[GGA-PBEsol] double perovskite Ba2CaTeO6: incompressibility = 116 GPa
[GGA-PBEsol] Ga5AlN6 (P3m1), biaxial ε∥ = -1.5%, (0001) plane: hole effective mass mh* harmonically averaged over directions = 0.529 m₀, strain-induced change in total energy = 7.014 meV/atom, mean in-plane normal stress in the tension-positive convention = -6.853 GPa